First-principles data

a vacuum-separated Hf0.5Zr0.5O2 (101) slab containing 6 cation planes and constructed from the tetragonal structure (space group P42/nmc) ((hkl) relative to a 3.6 Å × 3.6 Å × 5.2 Å cell, planes alternately Hf and Zr, adsorbate-free, 2 Ga on Hf sites with 1 V_O per 45 Å² cell, dopants one cation layer below the surface) was studied in PBEsol on r2SCAN+rVV10 geometries (remark: the same calculation in r2SCAN+rVV10 missed its lab check; the doped film is only metastable; the doped film is only metastable with the dopants in the middle), where its segregation energy of Ga from the film's middle, negative if favorable equals -0.291 eV per Ga. Within PBEsol on r2SCAN+rVV10 geometries, a free-standing (100) film of 6 cation layers cut from polar orthorhombic (Pca21) ZrO2 (polar axis c, 1×2 cell, bare, doped with 2 Ga for Zr and 1 O vacancy per 51 Å² cell, dopants in the second cation layer) (remark: the same calculation in r2SCAN+rVV10 missed its lab check; includes the doped film's leaving its phase; the doped film is only metastable with the dopants in the middle) is found to have a segregation energy of Ga from the film's middle, negative if favorable of -0.667 eV per Ga.